## Ni2ZnB2 [Cmmm]
r2SCAN meta-GGA results
density: 7.47 g/cm³
energy above competing phases: 65 meV/atom
cohesive energy: 4.78 eV/atom
states at Fermi level: 0.24 per eV per atom

## Co3TeO5 [P3121]
r2SCAN+U+rVV10 results
formation energy: -1.19 eV/atom